Calculated properties

When YZr2Ga9 intermetallic (P4/mmm) is calculated with HSE06 (remark: doubtful), the density of states within about 0.4 eV of the Fermi level is 0.326 states/eV per atom.